Simulation summary

Calculations on the rhombohedral Sc4RhCu2Ga (10-10) surface (R-3m) (5.3 Å thick layer) with GGA-PBEsol yield an E_vac − E_F of 3.5 eV.
Calculations on a neutral vacancy on the Cu sublattice (V(Cu)) (8-fold site) in tetragonal LaCu6Si2 (P4/mmm) (36-atom supercell, elemental reference states) with GGA-PBEsol yield a formation enthalpy of 0.9 eV.
Calculations on monoclinic Hf4Nb2Al3C3 (C2/c) with r²SCAN yield a formation enthalpy of -0.8 eV per atom.
Calculations on As replacing O (As(O)) in rhombohedral Sr4IrO6 (R-3c) (sublattice concentration 1/24) with r²SCAN yield a lattice parameter a of 9.691 Å, a lattice parameter c of 12.14 Å, an average distance from the dopant atom to the nearest neighboring atom of 1.956 Å and a volumetric strain based on volume per atom of 2.457 %.
With r²SCAN, we obtain for a neutral Nb-on-Rh antisite (Nb(Rh)) in orthorhombic Nb2RhAu2 (Immm) (35-atom supercell, elemental reference states) a formation enthalpy of 1.9 eV.
Calculations on the monoclinic Na3BiO4 (0 1 0) surface (P2/c) (13.4 Å thick layer) with LDA yield an electron affinity (EA) of 4.0 eV.
With r²SCAN, we obtain for a neutral vacancy on the Ru sublattice (V(Ru)) (next to 1 Co, 5 Ru, 4 Ta and 4 Ti) in tetragonal Ti3TaRu3Co (P4mm) (32-atom supercell, elemental reference states) a formation enthalpy of 2.8 eV.
With EAM (force field), we obtain for Pt2Ag (P21/m) a V/N of 15 Å³/atom.